Simulation summary

Formula	Space group	Theory	Result
Fe₃Co	Imma	r²SCAN	shear modulus of elasticity 99.3 GPa; modulus of elasticity 255 GPa; negative ratio of transverse to axial strain 0.28; density 8.19 g/cc; bulk modulus 195 GPa; universal anisotropy 0.53
Rb₂GaVF₆	R3̄m	r2SCAN+U shifted to the HSE06 gap	refractive index n (λ → ∞) 1.59; electronic contribution to the dielectric constant 2.53; real part of the complex refractive index at 589 nm 1.61; Vd 38; photon energy hν at the 1 per micron onset of direct absorption 5.47 eV; calculated absorption edge offset above Eg 1.83 eV